Simulation summary

Ag2 S3 Sn1 Te1 Zn1 (No. 8) by HSE06 → enthalpy of formation -0.4 eV per atom
Ru5 Ta1 (No. 123), on the lattice of TaCu5 by HSE06 → computed band-gap energy 0.0 eV
Ag1 S2 Sc1 (No. 156) by PET-OMAD-S (machine-learned potential) → B0 76 GPa
Al2 N4 Sc1 Y1 (No. 99) by r²SCAN (remark: without LO-TO splitting) → highest-frequency Γ mode without LO–TO splitting 832 1/cm
Cr4 Mg1 (No. 2) by r²SCAN → volume 12 Å3/atom
C1 Cu3 (No. 167), on the lattice of Ni3C by r²SCAN → N(E) within ~0.4 eV of EF 0.474 states/eV per atom
Cd1 Mg1 O7 V2 (No. 5) by r²SCAN (remark: doubtful: two programs disagree under PBEsol) → orientation-averaged linear thermal expansion coefficient αL(300 K) 5.327 ppm/K
ordered PbCdS0.5Se1.5 (No. 6), +1.2% shear strain between [001] and [010] by HSE06 → computed minimum direct energy gap 1.125 eV, strain energy per atom 0.234 meV atom⁻¹, shear stress 0.247 GPa
Cu4 Pd1 Ta1 (No. 216) by PBEsol → N(E) within ~0.2 eV of EF 0.580 states/eV per atom, arithmetic mean of the Voigt and Reuss shear moduli 92.31 GPa, Young's modulus E in the Hill approximation 240.9 GPa, elastic stiffness coefficient c11 324.4 GPa, elastic stiffness coefficient c12 146.7 GPa, elastic stiffness coefficient c44 94.70 GPa
Be3 Hg1 S3 Se1 (No. 160), +1% uniaxial strain along [11-20] by r²SCAN → computed band-gap energy 1.6 eV
Ca1 La1 Se2 (No. 123) by PBEsol (remark: without LO-TO splitting) → highest-frequency Γ mode without LO–TO splitting 195 1/cm
B3 P2 Sb1 (No. 44) by AM05 → volume 14 Å3/atom